We ran r²SCAN on an O atom (bonded to 1 Ga and 2 Zn; 2.77 Å from the defect) at an O vacancy holding one H (charge +1; as H on metal; the missing O was bonded to 1 Ga and 2 Zn; nearest metals Zn at 1.8 Å, Zn at 2.6 Å, Ga at 3.5 Å, Zn at 3.6 Å and Zn at 3.6 Å) in InGaZnO$_4$ (amorphous) (remark: such values missed their lab check; a learned potential made the glass; includes a lasting rearrangement of the glass) and found that its ¹⁷O C_Q is 4.05 MHz and its asymmetry parameter η of the electric field gradient tensor is 0.88.